{"compound": "monoclinic AsAuPd6", "space_group": "C2/m", "method": "r²SCAN", "unscreened plasma energy of free electrons [eV]": 4.63, "least unscreened plasma energy over polarisations [eV]": 4.29, "plasmonic quality −ε1/ε2 at 633 nm": 0.48, "sunlight absorbed by an opaque piece [%]": 34, "daylight through a 10 nm film [%]": 27, "width of hyperbolic range [eV]": 0.00}
{"compound": "rhombohedral AuCHf2", "space_group": "R-3m", "method": "r²SCAN", "unscreened plasma energy of free electrons [eV]": 4.01, "least unscreened plasma energy over polarisations [eV]": 2.73, "lowest plasmon [eV]": 12.75, "plasmonic quality −ε1/ε2 at 633 nm": 0.37, "sunlight absorbed by an opaque piece [%]": 46, "daylight through a 10 nm film [%]": 40}
{"compound": "orthorhombic Ag3Sr2Zn", "space_group": "Fmmm", "method": "r²SCAN", "unscreened plasma energy of free electrons [eV]": 4.90, "least unscreened plasma energy over polarisations [eV]": 4.25, "lowest plasmon [eV]": 4.22, "width of clear window above plasmon [eV]": 0.00, "plasmonic quality −ε1/ε2 at 633 nm": 0.86, "sunlight absorbed by an opaque piece [%]": 31}
{"compound": "RhIrIn2", "space_group": "P4/mmm", "method": "r²SCAN", "unscreened plasma energy of free electrons [eV]": 4.98, "least unscreened plasma energy over polarisations [eV]": 4.70, "lowest plasmon [eV]": 12.82, "sunlight absorbed by an opaque piece [%]": 46, "daylight through a 10 nm film [%]": 31, "width of hyperbolic range [eV]": 0.00}
{"compound": "tetragonal Cu8Sb", "space_group": "I4/mmm", "method": "r²SCAN", "unscreened plasma energy of free electrons [eV]": 7.06, "least unscreened plasma energy over polarisations [eV]": 6.95, "lowest plasmon [eV]": 13.31, "plasmonic quality −ε1/ε2 at 633 nm": 1.3, "sunlight absorbed by an opaque piece [%]": 24, "daylight through a 10 nm film [%]": 36}
{"compound": "tetragonal In4IrRh", "space_group": "P4/mmm", "method": "r²SCAN", "unscreened plasma energy of free electrons [eV]": 6.07, "least unscreened plasma energy over polarisations [eV]": 4.57, "lowest plasmon [eV]": 12.24, "plasmonic quality −ε1/ε2 at 633 nm": 0.17, "sunlight absorbed by an opaque piece [%]": 44, "daylight through a 10 nm film [%]": 56}
{"compound": "tetragonal Al2LaRh2", "space_group": "P4/nmm", "method": "r²SCAN", "unscreened plasma energy of free electrons [eV]": 3.78, "least unscreened plasma energy over polarisations [eV]": 2.95, "lowest plasmon [eV]": 13.78, "sunlight absorbed by an opaque piece [%]": 40, "daylight through a 10 nm film [%]": 23, "width of hyperbolic range [eV]": 0.00}
{"compound": "monoclinic NSbZn", "space_group": "Cm", "method": "r2SCAN+rVV10", "unscreened plasma energy of free electrons [eV]": 4.68, "least unscreened plasma energy over polarisations [eV]": 0.04, "lowest plasmon [eV]": 2.46, "interband onset [eV]": 0.45, "width of clear window above plasmon [eV]": 0.00, "sunlight absorbed by an opaque piece [%]": 55}
{"compound": "Ca3Pd4Zn2", "space_group": "C2/m", "method": "r²SCAN", "unscreened plasma energy of free electrons [eV]": 4.72, "least unscreened plasma energy over polarisations [eV]": 3.84, "lowest plasmon [eV]": 7.33, "plasmonic quality −ε1/ε2 at 633 nm": 0.50, "sunlight absorbed by an opaque piece [%]": 37, "daylight through a 10 nm film [%]": 42}
{"compound": "orthorhombic C2PtZr4", "space_group": "Cmcm", "method": "r²SCAN", "unscreened plasma energy of free electrons [eV]": 3.27, "least unscreened plasma energy over polarisations [eV]": 1.69, "lowest plasmon [eV]": 15.78, "sunlight absorbed by an opaque piece [%]": 47, "daylight through a 10 nm film [%]": 35, "width of hyperbolic range [eV]": 0.00}
{"compound": "HfNb3B4", "space_group": "Pmm2", "method": "r²SCAN", "unscreened plasma energy of free electrons [eV]": 3.79, "least unscreened plasma energy over polarisations [eV]": 2.99, "lowest plasmon [eV]": 22.13, "sunlight absorbed by an opaque piece [%]": 46, "daylight through a 10 nm film [%]": 25, "width of hyperbolic range [eV]": 0.00}
{"compound": "MgAg3", "space_group": "P63/mmc", "method": "r²SCAN", "unscreened plasma energy of free electrons [eV]": 8.08, "least unscreened plasma energy over polarisations [eV]": 7.70, "lowest plasmon [eV]": 3.44, "width of clear window above plasmon [eV]": 0.00, "plasmonic quality −ε1/ε2 at 633 nm": 5.1, "sunlight absorbed by an opaque piece [%]": 11}
{"compound": "cubic Ni6Si2Y3", "space_group": "Im-3m", "method": "r²SCAN", "unscreened plasma energy of free electrons [eV]": 1.52, "lowest plasmon [eV]": 15.25, "plasmonic quality −ε1/ε2 at 633 nm": 0.45, "sunlight absorbed by an opaque piece [%]": 40, "daylight through a 10 nm film [%]": 23, "mean interband ε2 from 800 to 2500 nm": 42}
{"compound": "tetragonal AuRuV", "space_group": "P4/nmm", "method": "r²SCAN", "unscreened plasma energy of free electrons [eV]": 4.68, "least unscreened plasma energy over polarisations [eV]": 3.20, "lowest plasmon [eV]": 11.30, "sunlight absorbed by an opaque piece [%]": 34, "daylight through a 10 nm film [%]": 11, "width of hyperbolic range [eV]": 0.00}
{"compound": "monoclinic BePTa2", "space_group": "P21/m", "method": "r²SCAN", "unscreened plasma energy of free electrons [eV]": 5.03, "least unscreened plasma energy over polarisations [eV]": 4.12, "lowest plasmon [eV]": 22.17, "sunlight absorbed by an opaque piece [%]": 41, "daylight through a 10 nm film [%]": 22, "width of hyperbolic range [eV]": 0.00}
{"compound": "tetragonal Al4Ca2NiPt3", "space_group": "P-4m2", "method": "r²SCAN", "unscreened plasma energy of free electrons [eV]": 4.36, "least unscreened plasma energy over polarisations [eV]": 3.53, "lowest plasmon [eV]": 14.52, "plasmonic quality −ε1/ε2 at 633 nm": 0.79, "sunlight absorbed by an opaque piece [%]": 30, "daylight through a 10 nm film [%]": 31}
{"compound": "monoclinic CePb2Rb3S6", "space_group": "C2/m", "method": "r2SCAN+rVV10", "unscreened plasma energy of free electrons [eV]": 1.53, "least unscreened plasma energy over polarisations [eV]": 0.29, "lowest plasmon [eV]": 0.73, "width of clear window above plasmon [eV]": 0.12, "sunlight absorbed by an opaque piece [%]": 79, "daylight through a 10 nm film [%]": 71}
{"compound": "orthorhombic SiTa2Ti", "space_group": "Cmcm", "method": "r²SCAN", "unscreened plasma energy of free electrons [eV]": 2.86, "least unscreened plasma energy over polarisations [eV]": 2.47, "lowest plasmon [eV]": 19.57, "sunlight absorbed by an opaque piece [%]": 43, "daylight through a 10 nm film [%]": 20, "width of hyperbolic range [eV]": 0.00}
{"compound": "tetragonal CaK8Se6", "space_group": "I-42m", "method": "r2SCAN+rVV10", "unscreened plasma energy of free electrons [eV]": 2.22, "least unscreened plasma energy over polarisations [eV]": 0.23, "lowest plasmon [eV]": 2.05, "width of clear window above plasmon [eV]": 2.07, "sunlight absorbed by an opaque piece [%]": 73, "daylight through a 10 nm film [%]": 98}
{"compound": "YPt2Si2", "space_group": "I4/mmm", "method": "r²SCAN", "unscreened plasma energy of free electrons [eV]": 5.20, "least unscreened plasma energy over polarisations [eV]": 4.78, "plasmonic quality −ε1/ε2 at 633 nm": 0.23, "sunlight absorbed by an opaque piece [%]": 41, "daylight through a 10 nm film [%]": 34, "mean interband ε2 from 800 to 2500 nm": 30}
{"compound": "orthorhombic CNiZr2", "space_group": "Cmcm", "method": "r²SCAN", "unscreened plasma energy of free electrons [eV]": 4.00, "least unscreened plasma energy over polarisations [eV]": 2.34, "lowest plasmon [eV]": 16.88, "sunlight absorbed by an opaque piece [%]": 48, "daylight through a 10 nm film [%]": 22, "width of hyperbolic range [eV]": 0.00}
{"compound": "WMoPt3", "space_group": "C2/m", "method": "r²SCAN", "unscreened plasma energy of free electrons [eV]": 3.78, "least unscreened plasma energy over polarisations [eV]": 3.03, "lowest plasmon [eV]": 13.24, "plasmonic quality −ε1/ε2 at 633 nm": 0.11, "sunlight absorbed by an opaque piece [%]": 34, "daylight through a 10 nm film [%]": 13}
{"compound": "orthorhombic NbPtZr2", "space_group": "Ama2", "method": "r²SCAN", "unscreened plasma energy of free electrons [eV]": 4.00, "least unscreened plasma energy over polarisations [eV]": 3.79, "lowest plasmon [eV]": 13.34, "plasmonic quality −ε1/ε2 at 633 nm": 0.41, "sunlight absorbed by an opaque piece [%]": 33, "daylight through a 10 nm film [%]": 15}
{"compound": "orthorhombic Ba3Ge4Ni4", "space_group": "Immm", "method": "r²SCAN", "unscreened plasma energy of free electrons [eV]": 2.75, "least unscreened plasma energy over polarisations [eV]": 2.08, "lowest plasmon [eV]": 11.58, "plasmonic quality −ε1/ε2 at 633 nm": 0.19, "sunlight absorbed by an opaque piece [%]": 46, "daylight through a 10 nm film [%]": 39}